Formula	Space group	Case	experiment	Functional	Result
rhombohedral Mg₃WO₆	R-3	-	-	r²SCAN	volume 11 A^3/atom
HgZr4N3	R-3m	(0001) surface	-	r²SCAN	surface energy σ 1.7 J m-2
gamma′-Ni₄N	-	-	-	r²SCAN	volumetric mass density 8.16 g/cm³; formation energy with respect to competing phases 90 meV atom⁻¹; DOS at the Fermi level 0.89 per eV per atom
rhombohedral MgCrO₄	R-3c	-	-	r²SCAN	compression modulus 88 GPa
thiogallate-type CdAl₂Se₄	-	-	bulk modulus 52.1 GPa (defect chalcopyrite, second-order Birch-Murnaghan fit, high-pressure X-ray diffraction)	r2SCAN+rVV10	compression modulus 41 GPa
Ge2Si17	R3	-	-	a fit to the RPA's screening (on r2SCAN's bands)	screening parameter μ 1.21 Å⁻¹
cubic Pb₇BiTe₈	Fm-3m	non-spin-polarized	-	r2SCAN+rVV10	volume 34 A^3/atom
BaV2O6	C222	interstitial O	-	r²SCAN	binding energy for single-O insertion -0.86 eV; ΔV_rel(O_i) 4.3 Å³; net spin moment change of the simulation cell after inserting one oxygen atom 0.00 μB